Calculated properties

| Compound | Case | Functional | Remark | Solution energy (against bulk In) [eV] | Solution energy (against a free In atom) [eV] |
|---|---|---|---|---|---|
| extra In atom in methyl-doped organosilicate glass (SiCOH) at one CH3 to three Si | charge 0, mean over cells' lowest sites | r2SCAN | not checked against measurements; the glass is a bond-switching model | 2.11 | -0.29 |